{"formula": "W6Ti", "sg": "R-3, No. 148", "case": "(11-20) surface plane, d_slab = 5.9 Å", "xc": "DFT-r2SCAN", "mean distance to the closest neighbouring atom [angstrom]": 2.576, "film thickness (nucleus to nucleus) [angstrom]": 4.773, "shortest nearest-neighbor distance [angstrom]": 2.554}
{"formula": "IrCa4", "sg": "I41/amd, No. 141", "case": "(001) surface plane, d_slab = 4.0 Å", "xc": "DFT-r2SCAN", "mean distance to the closest neighbouring atom [angstrom]": 2.711, "film thickness (nucleus to nucleus) [angstrom]": 3.403, "shortest nearest-neighbor distance [angstrom]": 2.632}
{"formula": "Rh3MnZr4", "sg": "P4/mmm, No. 123", "case": "(110) surface plane, d_slab = 9.1 Å", "xc": "DFT-r2SCAN", "mean distance to the closest neighbouring atom [angstrom]": 2.661, "film thickness (nucleus to nucleus) [angstrom]": 7.143, "shortest nearest-neighbor distance [angstrom]": 2.506}
{"formula": "Nb5Te", "sg": "Cmmm, No. 65", "case": "(010) surface plane, d_slab = 20.6 Å", "xc": "DFT-r2SCAN", "mean distance to the closest neighbouring atom [angstrom]": 2.858, "film thickness (nucleus to nucleus) [angstrom]": 18.39, "shortest nearest-neighbor distance [angstrom]": 2.807}
{"formula": "MgScNi", "sg": "P4/mmm", "case": "(110) surface, 6.7 Å film", "xc": "DFT-r2SCAN", "mean distance to the closest neighbouring atom [angstrom]": 2.659, "film thickness (nucleus to nucleus) [angstrom]": 4.620, "shortest nearest-neighbor distance [angstrom]": 2.462}
{"formula": "Al3Sc5", "sg": "I4/mmm, No. 139", "case": "(100) surface plane, d_slab = 6.5 Å", "xc": "DFT-r2SCAN", "mean distance to the closest neighbouring atom [angstrom]": 2.932, "film thickness (nucleus to nucleus) [angstrom]": 4.618, "shortest nearest-neighbor distance [angstrom]": 2.893}
{"formula": "Ca3Ni2Ga3", "sg": "C2/m", "case": "(010) surface, 6.1 Å film", "xc": "DFT-r2SCAN", "mean distance to the closest neighbouring atom [angstrom]": 2.572, "film thickness (nucleus to nucleus) [angstrom]": 4.097, "shortest nearest-neighbor distance [angstrom]": 2.298}
{"formula": "Pd5Fe3", "sg": "P4/mmm, No. 123", "case": "(110) surface plane, d_slab = 5.7 Å", "xc": "DFT-PBEsol", "mean distance to the closest neighbouring atom [angstrom]": 2.549, "film thickness (nucleus to nucleus) [angstrom]": 3.883, "shortest nearest-neighbor distance [angstrom]": 2.506}
{"formula": "NiIrBaAs2", "sg": "I-4m2, No. 119", "case": "(100) surface plane, d_slab = 8.0 Å", "xc": "DFT-r2SCAN", "mean distance to the closest neighbouring atom [angstrom]": 2.533, "film thickness (nucleus to nucleus) [angstrom]": 7.235, "shortest nearest-neighbor distance [angstrom]": 2.294}
{"formula": "In2NiDy", "sg": "Cmcm, No. 63", "case": "(001) surface plane, d_slab = 3.7 Å", "xc": "DFT-PBEsol", "mean distance to the closest neighbouring atom [angstrom]": 2.683, "film thickness (nucleus to nucleus) [angstrom]": 2.930, "shortest nearest-neighbor distance [angstrom]": 2.664}
{"formula": "InCuAu3", "sg": "P21/c, No. 14", "case": "(001) surface plane, d_slab = 8.3 Å", "xc": "DFT-r2SCAN", "mean distance to the closest neighbouring atom [angstrom]": 2.654, "film thickness (nucleus to nucleus) [angstrom]": 7.154, "shortest nearest-neighbor distance [angstrom]": 2.594}
{"formula": "Mo3Ta5", "sg": "P4/mmm, No. 123", "case": "(110) surface plane, d_slab = 4.5 Å", "xc": "DFT-r2SCAN", "mean distance to the closest neighbouring atom [angstrom]": 2.599, "film thickness (nucleus to nucleus) [angstrom]": 2.169, "shortest nearest-neighbor distance [angstrom]": 2.589}
{"formula": "Ti4Ru5Al", "sg": "P4/mmm", "case": "(101) surface, 8.9 Å film", "xc": "DFT-r2SCAN", "mean distance to the closest neighbouring atom [angstrom]": 2.491, "film thickness (nucleus to nucleus) [angstrom]": 8.194, "shortest nearest-neighbor distance [angstrom]": 2.400}
{"formula": "NbSi", "sg": "P213, No. 198", "case": "(001) surface plane, d_slab = 7.5 Å", "xc": "DFT-r2SCAN", "mean distance to the closest neighbouring atom [angstrom]": 2.608, "film thickness (nucleus to nucleus) [angstrom]": 5.681, "shortest nearest-neighbor distance [angstrom]": 2.584}
{"formula": "Zn8Ag2Ir", "sg": "Immm, No. 71", "case": "(010) surface plane, d_slab = 10.1 Å", "xc": "DFT-r2SCAN", "mean distance to the closest neighbouring atom [angstrom]": 2.571, "film thickness (nucleus to nucleus) [angstrom]": 9.425, "shortest nearest-neighbor distance [angstrom]": 2.471}
{"formula": "V2PdTe6", "sg": "C2/m, No. 12", "case": "nanosheet, N = 2 layers", "xc": "r2SCAN+D3(BJ)", "mean distance to the closest neighbouring atom [angstrom]": 2.670, "thickness excluding van der Waals radii [angstrom]": 9.852, "mean interlayer distance [angstrom]": 6.066}
{"formula": "MoFr2OCl5", "sg": "I4mm, No. 107", "case": "(100) surface plane, d_slab = 14.5 Å", "xc": "DFT-HSE06", "mean distance to the closest neighbouring atom [angstrom]": 2.516, "film thickness (nucleus to nucleus) [angstrom]": 14.33, "shortest nearest-neighbor distance [angstrom]": 1.662}
{"formula": "Cu2SnBi", "sg": "P-3m1", "case": "(10-10) surface, 7.3 Å film", "xc": "DFT-r2SCAN", "mean distance to the closest neighbouring atom [angstrom]": 2.574, "film thickness (nucleus to nucleus) [angstrom]": 6.194, "shortest nearest-neighbor distance [angstrom]": 2.433}
{"formula": "SiP", "sg": "R-3m", "case": "sheet, 3 layers", "xc": "HSE06+D3", "mean distance to the closest neighbouring atom [angstrom]": 2.254, "thickness excluding van der Waals radii [angstrom]": 19.74, "mean interlayer distance [angstrom]": 7.715}
{"formula": "LaO", "case": "slab model of the (110) surface, approx. thickness 10 Å, Nd instead of the outermost La", "xc": "DFT-PBEsol", "mean distance to the closest neighbouring atom [angstrom]": 2.249, "thickness excluding van der Waals radii [angstrom]": 8.773, "distance from a substituted site to the nearest host atom in the film [angstrom]": 2.165}
{"formula": "Hf4C3", "sg": "R-3m, No. 166", "case": "(10-11) surface plane, d_slab = 11.3 Å", "xc": "DFT-r2SCAN", "mean distance to the closest neighbouring atom [angstrom]": 2.198, "film thickness (nucleus to nucleus) [angstrom]": 10.49, "shortest nearest-neighbor distance [angstrom]": 2.026}
{"formula": "NbMoN", "sg": "P3m1", "case": "(11-20) surface, 4.6 Å film", "xc": "DFT-r2SCAN", "mean distance to the closest neighbouring atom [angstrom]": 2.044, "film thickness (nucleus to nucleus) [angstrom]": 3.183, "shortest nearest-neighbor distance [angstrom]": 1.998}
{"formula": "Cu2YbSi2", "sg": "I4/mmm, No. 139", "case": "(100) surface plane, d_slab = 5.9 Å", "xc": "DFT-r2SCAN", "mean distance to the closest neighbouring atom [angstrom]": 2.458, "film thickness (nucleus to nucleus) [angstrom]": 4.293, "shortest nearest-neighbor distance [angstrom]": 2.308}
{"formula": "RuAl2", "sg": "I4/mmm", "case": "(101) surface, 11.7 Å film", "xc": "DFT-r2SCAN", "mean distance to the closest neighbouring atom [angstrom]": 2.542, "film thickness (nucleus to nucleus) [angstrom]": 10.61, "shortest nearest-neighbor distance [angstrom]": 2.511}